Calculated properties

LaGeSe<sub>3</sub> (P2<sub>1</sub>/c) | r2SCAN+rVV10 | magnetic moment per atom 0.0 μB/atom
Zr<sub>3</sub>In<sub>2</sub>Al (P4/mmm) | r²SCAN | magnetic moment per atom 0.0 μB/atom